Calculated properties

According to HISS, a F–Hf defect pair (F_i–Hf_Si) in alpha-quartz SiO2 (net spin 0 μB at charge +1 and 1 μB at charge 0, in a metastable form at charge +1) (remark: the same atoms are lower as another defect; a lower electronic state was found; one vibration describes it poorly; such barriers missed their lab check, and real ones can be far lower) has a classical hole capture barrier at charge 0 from the configuration coordinate diagram of 0.67 eV. At the DD-r²SCAN level, an Ag-on-Zr substitution in baddeleyite (ZrO2) (net spin 1 μB at charge -2 and 0 μB at charge -3) (remark: such barriers missed their lab check, and real ones can be far lower) shows a classical barrier for electron capture at charge state -2 (configuration-coordinate diagram) of 0.63 eV and a Marcus barrier height for electron trapping at the defect with charge -2 of 0.55 eV. At the HISS level, Hf on Al's site in wurtzite AlN (P63mc) (net spin 1 μB at charge 0 and 2 μB at charge -1) (remark: the spin is unsure; such barriers missed their lab check, and real ones can be far lower) shows a classical barrier for electron capture at charge state 0 (configuration-coordinate diagram) of 0.02 eV and a Marcus barrier height for electron trapping at the defect with charge 0 of 0.03 eV. According to HISS, a H–Mg defect pair (H_i–Mg_Hf) in monoclinic HfO2 (net spin 1 μB at charge 0 and 0 μB at charge -1) (remark: one charge is never the lowest (negative U); the host also self-traps holes; from an extrapolated curve; such barriers missed their lab check, and real ones can be far lower) has a classical hole capture barrier at charge -1 from the configuration coordinate diagram of 0.02 eV and a Marcus barrier height for hole trapping at the defect with charge -1 of 0.02 eV. According to DD-r²SCAN, a Mn-on-Ti substitution in anatase TiO2 (net spin 3 μB at charge 0 and 4 μB at charge -1) (remark: such barriers missed their lab check, and real ones can be far lower) has a classical barrier for electron capture at charge state 0 (configuration-coordinate diagram) of 0.03 eV and a Marcus barrier height for electron trapping at the defect with charge 0 of 0.03 eV. At the HISS level, a vacancy–Mg defect pair (V_O–Mg_Hf) in ordered Hf0.5Zr0.5O2 (#7) (on the O site with 2 Hf + 1 Zr neighbours at a mean 2.11 Å, net spin 0 μB at charge +2 and 1 μB at charge +1) (remark: a lower electronic state was found; one charge is never the lowest (negative U); one vibration describes it poorly; the carrier changes its orbital on the way; from an extrapolated curve; such barriers missed their lab check, and real ones can be far lower) shows a classical barrier for electron capture at charge state +2 (configuration-coordinate diagram) of 0.01 eV. At the HSE level, a Ca–Be defect pair (Ca_Ga–Be_Ga) in alpha-GaN (net spin 0 μB at charge 0 and 1 μB at charge -1) (remark: the carrier changes its orbital on the way; one vibration describes it poorly; from an extrapolated curve; such barriers missed their lab check, and real ones can be far lower) shows a classical barrier for electron capture at charge state 0 (configuration-coordinate diagram) of 0.18 eV. According to DD-r²SCAN, As on Zn's site in wurtzite ZnO (P63mc) (net spin 0 μB at charge +3 and 1 μB at charge +2) (remark: one charge is never the lowest (negative U); from an extrapolated curve; such barriers missed their lab check, and real ones can be far lower) has a classical barrier for electron capture at charge state +3 (configuration-coordinate diagram) of 0.09 eV, a Marcus barrier height for electron trapping at the defect with charge +3 of 0.13 eV and a Marcus barrier height for hole trapping at the defect with charge +2 of 0.20 eV. At the HISS level, Re on Al's site in alpha-Al2O3 (R-3c) (net spin 1 μB at charge -1 and 0 μB at charge -2) (remark: such barriers missed their lab check, and real ones can be far lower) shows a classical barrier for electron capture at charge state -1 (configuration-coordinate diagram) of 0.01 eV and a Marcus barrier height for electron trapping at the defect with charge -1 of 0.01 eV. At the HSE level, a Mg–B defect pair (Mg_Si–B_Si) in 4H-SiC (on the quasi-cubic site of Si and the quasi-cubic site of Si, net spin 2 μB at charge +1 and 3 μB at charge 0) (remark: the spin is unsure; a lower electronic state was found; such barriers missed their lab check, and real ones can be far lower) shows a classical hole capture barrier at charge 0 from the configuration coordinate diagram of 0.06 eV. According to HISS, an O–Hf defect pair (O_i–Hf_In) in InGaZnO4 (#10) (with its cations ordered, on the In site with 6 O neighbours at a mean 2.19 Å, net spin 0 μB at charge +1 and 1 μB at charge 0, in a metastable form at charge +1) (remark: a lower electronic state was found; one charge is never the lowest (negative U); such barriers missed their lab check, and real ones can be far lower) has a classical hole capture barrier at charge 0 from the configuration coordinate diagram of 0.00 eV. At the HISS level, a C–In defect pair (C_i–In_Si) in diamond cubic Si (net spin 1 μB at charge 0 and 0 μB at charge -1) (remark: from an extrapolated curve; such barriers missed their lab check, and real ones can be far lower) shows a classical hole capture barrier at charge -1 from the configuration coordinate diagram of 1.62 eV.